First-principles data

| Formula | System | Method | Remark | Result |
|---|---|---|---|---|
| bare Pt(111) | reaction HfCp2Cl2 → C10H9Cl2Hf* + H* (by C-H scission; HfCp2Cl2 = dichlorobis(cyclopentadienyl)hafnium), 1.07 nm² cell | optB88-vdW//r²SCAN+rVV10 | r2SCAN+rVV10 missed its lab check on barriers; a lower path may exist; a lower, reacted state exists; its electronic state is in doubt | ΔE‡ (from the adsorbed state) 0.61 eV |
| hydroxylated (101) surface of α-cristobalite SiO2, 4.9 OH nm⁻², all single silanols | reaction O-SiH2I* + H2O → O-SiH2(OH)* + HI (co-reactant's ligand exchange; following O-H* + SiH2I2 → O-SiH2I* + HI; the grafted Si is bonded to one O of the surface), lateral cell area of 1.63 nm² | RPBE//r²SCAN+rVV10 | r2SCAN+rVV10 missed its lab check on barriers; the saddle covers only part of the step | transition-state energy relative to the adsorbed state 0.77 eV; TS energy vs. separated reactants 0.40 eV; E_a,rev (from an intermediate) 0.66 eV |
| clean Mo(110) | reaction HfCp(NMe2)3 → C11H22HfN3* + H* (by C-H scission; HfCp(NMe2)3 = (cyclopentadienyl)tris(dimethylamido)hafnium), slab cell with a surface area of 1.12 nm² | rev-vdW-DF2//r²SCAN+rVV10 | r2SCAN+rVV10 missed its lab check on barriers; crowded by its periodic images | ΔE‡ (from the adsorbed state) 0.39 eV; apparent activation energy relative to the separated reactants -2.50 eV |
| OH-terminated amorphous Al2O3 (7.2 OH nm⁻²) | reaction O-H* + Ru(tmm)(CO)3 → O-Ru(CO)3(tmm·H)* (Ru(tmm)(CO)3 = tricarbonyl(trimethylenemethane)ruthenium), slab cell with a surface area of 1.11 nm² | optB88-vdW//r²SCAN+rVV10 | r2SCAN+rVV10 missed its lab check on barriers; a lower path may exist; one patch of a glass that a learned potential made; the slab has a lower form | ΔE‡ (from the adsorbed state) 0.96 eV; apparent activation energy relative to the separated reactants 0.05 eV |
| Cl-terminated Ge(100)-(2×1) (one Cl per dimer atom) | etch step (*Ge)2(*GeCl)GeCl + Br2(g) → (*Ge)2GeBrCl + *GeBrCl (Br2 breaking the Ge-Ge dimer bond), 1.28 nm² slab model | rev-vdW-DF2//r²SCAN+rVV10 | r2SCAN+rVV10 missed its lab check on barriers; a lower path may exist | intrinsic activation barrier (referenced to the adsorbed reactants) 0.29 eV; E_TS (relative to separated reactants) 0.07 eV; ΔE‡_rev 1.12 eV; overall E_a (max. rise from any state to a later state) 0.29 eV |
| GaN (0001) face bearing NH3 on one in four first-layer Ga atoms and NH2 on all the others | etch step *Ga + *NH2 + HF(g) → *Ga-F + NH3(g) (HF turning NH2 into NH3), A = 1.05 nm² per surface cell | RPBE//r²SCAN+rVV10 | not checked against measurements; a barrierless path may exist; a higher saddle may lie on the way; the polar slab has an unscreened field; the saddle covers only a later part of the step | energy barrier from the start of the reaction path 1.50 eV; E_TS relative to the separated reactants 0.99 eV |
| Si(100)-(2×1):H with one H on each dimer atom | etch step (*Ge)2(*SiH)SiF + HF(g) → (*Ge)(*SiH)SiF2 + *GeH (HF breaking the Si-Ge back bond; Ge in place of two of the site's Si neighbours), A = 1.18 nm² per surface cell | ωB97M-V//r²SCAN+rVV10 | r2SCAN+rVV10 missed its lab check on barriers | ΔE‡ relative to the adsorbed state 1.67 eV; E_TS relative to the separated reactants 1.30 eV; backward reaction barrier 2.03 eV |
| AlN(0001), with three F for every four top Al atoms | etch step *AlF + HF(g) → *AlF-F + H (on 1 N) (HF splitting its H-F bond), site with one N initially coordinated to four Al (1.91, 1.91, 1.91, 1.91 Å), 1.00 nm² surface cell | RPBE//r²SCAN+rVV10 | not checked against measurements; a higher saddle may lie on the way; the polar slab has an unscreened field; the saddle covers only a later part of the step | intrinsic activation barrier (referenced to the adsorbed reactants) 1.34 eV; E_TS (relative to separated reactants) 0.50 eV |